{"compound": "ScMo2In4", "space_group": "I4/mmm", "method": "HISS", "bulk modulus K [GPa]": 130}